With DFT-r2SCAN, we obtain for Ag9ZnIn2 [P4/mmm] a resistivity times mean free path along worst axis of 12.9 ×10⁻¹⁶ Ω m².
With r²SCAN+rVV10, we obtain for 1T-MoS₂ a resistivity times mean free path along worst axis of 55.3 ×10⁻¹⁶ Ω m².